First-principles data

| Formula | Symmetry | Theory | Longest center-to-vertex distance in the Al coordination polyhedron [angstrom] |
|---|---|---|---|
| Al3PtY4 | Pmm2, No. 25 | r2SCAN meta-GGA | 3.139 |